{"compound": "SiO2/4H-SiC stack with (0001) and (000-1) interfaces (model 4)", "system": "C atom (bonded to 3 Si at 1.79 to 1.80 Å; 2.0 Å from the defect's centre; 5.9 Å into the 4H-SiC from the interface at the C face (000-1) of 4H-SiC) at a Si vacancy (charge -2; spin moment 2 μB; 3.9 Å into the 4H-SiC from the interface at the C face (000-1) of 4H-SiC) in a stack", "method": "HSE06", "remark": "one small model of the interface", "ground-state IAO charge of C [e]": -1.16}